Computed values

With DFT (r2SCAN), we obtain for barium germanate [P2$_{1}$] a net moment of 0.0 μB/atom.
Calculations on Ir$_{4}$Mn$_{6}$CsAs$_{2}$ [I4/mmm] with DFT (r2SCAN) yield a net moment of 0.0 μB/atom.
Calculations on rhombohedral molybdenum disulfide with rev-vdW-DF2 yield a net moment of 0.0 μB/atom.
Calculations on Ag$_{2}$Ba$_{2}$O$_{5}$ [Pbam] with DFT (r2SCAN) yield a net moment of 0.0 μB/atom.
Calculations on C$_{3}$AsN$_{3}$F$_{8}$ [C2/c] with HSE06+D3 yield a net moment of 0.0 μB/atom.
With DFT (r2SCAN), we obtain for Tl$_{3}$AgPd$_{4}$ [P4/mmm] a net moment of 0.0 μB/atom.
With HSEsol, we obtain for Cu2BeTiTe4 [P-42m] a net moment of 0.0 μB/atom.
With r²SCAN+rVV10, we obtain for 2H-BaMnO3 [P63/mmc] a net moment of 0.0 μB/atom.
With r²SCAN+rVV10, we obtain for Y$_{2}$SrTe$_{4}$ [I$\bar{4}$2d] a net moment of 0.0 μB/atom.
Calculations on TaOsIr2 [P4/mmm] with DFT (r2SCAN) yield a net moment of 0.0 μB/atom.
Calculations on AlLiTeSe [Pna2$_{1}$] with r²SCAN+rVV10 yield a net moment of 0.0 μB/atom.
With DFT (r2SCAN), we obtain for AlLiC [R$\bar{3}$m] a net moment of 0.0 μB/atom.
With DFT (r2SCAN), we obtain for Al$_{4}$CuTi$_{5}$ [P4/m] a net moment of 0.0 μB/atom.
Calculations on TlRhO3 [Pnma] with DFT (r2SCAN) yield a net moment of 0.0 μB/atom.
With DFT (r2SCAN), we obtain for Ta$_{30}$N$_{49}$ [Cm] a net moment of 0.0 μB/atom.
Calculations on yttrium oxytelluride [Pnma] with DFT (r2SCAN) yield a net moment of 0.0 μB/atom.
With DFT (r2SCAN), we obtain for Al2SiO [R-3m] a net moment of 0.0 μB/atom.
With DFT (r2SCAN), we obtain for W$_{2}$IrRhY$_{2}$O$_{12}$ [Pc] a net moment of 0.0 μB/atom.
Calculations on TbCsS$_{2}$ [R$\bar{3}$m] with r²SCAN+rVV10 (remark: 4f moments left out) yield a net moment of 0.0 μB/atom.
With DFT (r2SCAN), we obtain for Ca7Sc2O10 [C2/m] a net moment of 0.0 μB/atom.
With DFT (r2SCAN), we obtain for Ca3GdAgPd11O16 [Cm] (remark: the magnetic order is undecided) a net moment of 0.2 μB/atom.
With r²SCAN+rVV10, we obtain for InGaI4 [Pnna] a net moment of 0.0 μB/atom.
Calculations on Mo$_{3}$SiB$_{2}$ [I$\bar{4}$m2] with DFT (r2SCAN) yield a net moment of 0.0 μB/atom.
With hybrid DFT (HSE06), we obtain for ScZnTlSe$_{3}$ [P6$_{3}$mc] a net moment of 0.0 μB/atom.
With r²SCAN+rVV10, we obtain for Ti$_{3}$NaSb$_{5}$ [P6/mmm] a net moment of 0.0 μB/atom.
With DFT (r2SCAN), we obtain for Ta10MoB4C9 [P-3m1] a net moment of 0.0 μB/atom.
With HSE06+D3, we obtain for Cd2(OH)SCl [R-3m] a net moment of 0.0 μB/atom.
Calculations on iron monocarbide [F$\bar{4}$3m] with r²SCAN+rVV10 yield a net moment of 0.0 μB/atom.
Calculations on MoInF$_{6}$ [R$\bar{3}$] with hybrid DFT (HSE06) (remark: the magnetic order is undecided) yield a net moment of 0.0 μB/atom.
With r²SCAN+rVV10, we obtain for In$_{4}$Ra$_{3}$Se$_{5}$ [P$\bar{3}$m1] a net moment of 0.0 μB/atom.
Calculations on Pt$_{7}$YK [R$\bar{3}$m] with DFT (r2SCAN) yield a net moment of 0.0 μB/atom.
With DFT (r2SCAN), we obtain for Pt$_{2}$Hf$_{2}$N [P$\bar{3}$m1] a net moment of 0.0 μB/atom.